G0W0@ωB97X-D3(BJ)//ωB97X-D3(BJ) predicts that gaseous C2H4 (name: ethylene) (remark: not checked against measurements) has a negative of the energy of occupied level 6 relative to vacuum, counted from the highest, degenerate levels grouped of 24.7 eV.